{"compound": "Al8SbAs7", "space_group": "F-43m, No. 216", "system": "K_i, ordered phase of the alloy", "method": "DD-RSH-CAM", "nearest-neighbour K–Al distance, charge state +1 [Å]": 2.74}